DFT results

Calculations on orthorhombic O4SnSr2(111) surface (space group No. 55) with r²SCAN yield a surface energy γ of 0.8 J m⁻².
Calculations on monoclinic AsGaGe4Ta3(201) surface (space group No. 5) with r²SCAN yield a surface energy γ of 1.3 J m⁻².
Calculations on the (10-13) surface of hexagonal-diamond Ge (space group P63/mmc) with r²SCAN yield a surface energy γ of 1.1 J m⁻². In the lab, Ge (Fd-3m) shows a surface energy of 1.06 J/m² ({111} implied).
With r²SCAN, we obtain for the (021) surface of SrAgAsO4 (space group Cmcm) a surface energy γ of 0.6 J m⁻².